Cd5HgSe6 (space group R3), P substituting for Se (site 3 of 4), 1 in 12 by PBEsol -> substitution energy E<sub>sub</sub> 1.99 eV
monoclinic MnTiS<sub>4</sub> (space group No. 10), ultrathin sheet, 2L by LDA -> magnetization M 0.47 μB/atom
orthorhombic Hf<sub>2</sub>GeSiO<sub>8</sub> (space group No. 35), vanadium incorporated on the Si sublattice, substituted fraction x = 1/4 by HSE06 -> substitution energy E<sub>sub</sub> -0.14 eV
rhombohedral Ga<sub>8</sub>Pt<sub>6</sub>Si (space group No. 148) by HSE12s -> D(E) averaged from about 0.4 eV below to about 0.4 eV above E<sub>F</sub> 0.184 states/eV per atom
cubic uranium monoarsenide(001) surface (space group No. 225), 14.2 Å thick film by PBEsol (remark: doubtful) -> D(E) averaged from about 0.2 eV below to about 0.2 eV above E<sub>F</sub> 2.971 states/eV per atom, spin polarisation near the Fermi level 74.50 %
orthorhombic PtNa<sub>2</sub>Te<sub>2</sub> (space group No. 36) by PBEsol -> volume 26.8 Å³/atom
tetragonal gallium(III) arsenide(100) surface (space group No. 136), 17.3 Å thick film by CHGNet 0.3.0 (machine-learned potential) -> specific surface energy 0.13 J m-2 [experimental value: GaAs (F-43m): surface energy 0.73 J/m² (single crystal, (110) face, indentation bend fracture)]
rhombohedral CdMg<sub>4</sub>Te<sub>5</sub>(11-20) surface (space group No. 160), 6.8 Å thick film by HSE06 -> CBM depth below vacuum 3.15 eV
tetragonal Au<sub>2</sub>NiSc<sub>3</sub> (space group No. 123) by PBEsol -> D(E) averaged from about 0.4 eV below to about 0.4 eV above E<sub>F</sub> 0.797 states/eV per atom
MgSnFeF6 (space group C2), (100) surface, 10.5 Å film by r2SCAN+rVV10 (remark: doubtful: it includes the strain energy of another functional's geometry) -> specific surface energy 0.50 J m-2
tetragonal Al<sub>4</sub>NiLa<sub>2</sub>Ge<sub>2</sub> (space group No. 139), Sr incorporated on the La sublattice, substituted fraction x = 1/8 by PET-OMAD-S (machine-learned potential) -> substitution energy E<sub>sub</sub> 0.52 eV
D03 GaFe<sub>3</sub> (space group No. 225), Al incorporated on the Ga sublattice, substituted fraction x = 1/8 by PBEsol -> D(E) averaged from about 0.4 eV below to about 0.4 eV above E<sub>F</sub> 0.954 states/eV per atom, spin polarisation near the Fermi level -30.55 %, cell spin magnetic moment 47.75 μ_B, largest local magnetic moment (spin contribution) 2.449 μ_B
orthorhombic SnGe<sub>13</sub> (space group No. 44), neutral Ge self-interstitial, in the tin-rich limit, using a cell of 28 atoms by PBEsol -> E<sub>f</sub> 2.94 eV
CaTaNb2O8 (space group Cm) by PBEsol -> D(E) averaged from about 0.4 eV below to about 0.4 eV above E<sub>F</sub> 0.277 states/eV per atom, enthalpy of mixing ΔH<sub>mix</sub> from the Cm end members CaNb<sub>3</sub>O<sub>8</sub> and CaTa<sub>3</sub>O<sub>8</sub> -1.339 meV/atom
tetragonal Pt<sub>4</sub>Y<sub>2</sub>Ge<sub>3</sub>Si (space group No. 115), neutral H interstitial defect, pure-element reservoirs, 30-atom supercell by N12 (remark: doubtful: it includes the strain energy of another functional's geometry) -> E<sub>f</sub> 0.40 eV
WVS₂Te₂ (space group P6̄m2), In(V) defect, sublattice concentration 1/4 by rev-vdW-DF2 -> substitution energy E<sub>sub</sub> 2.87 eV